r2SCAN predicts that orthorhombic RhCuAl2 (Cmme, orthorhombic) has an E_form of -0.75 eV atom⁻¹.

r2SCAN+rVV10 predicts that tetragonal Ba2Sr2Sb2S (I4/mmm, tetragonal) has a computed Eg of 0.89 eV.

r2SCAN predicts that rhombohedral Ca3Cu2Al7 (R-3m, rhombohedral) has an unscreened free-electron (Drude) plasma energy of 4.72 eV, a minimum Drude plasma frequency over polarization directions of 3.55 eV, a lowest plasmon excitation energy of 13.68 eV, a localized surface plasmon resonance quality factor −ε1/ε2 at 633 nm of 0.32, a solar absorptance αs (opaque) of 35 % and a luminous transmittance of a 10 nm thick film of 21 %.

r2SCAN gives triclinic EuBiVO5 (P-1, triclinic) a Drude plasma frequency of 0.29 eV, an rms Fermi velocity ⟨v_F²⟩^(1/2) of 0.42 ×10⁵ m/s, a ρ0 × λ of 317 ×10⁻¹⁶ Ω m², a min. plasma freq. of 0.20 eV, a maximum plasma energy ħω_p of 0.40 eV and a best-axis ρλ of 201 ×10⁻¹⁶ Ω m².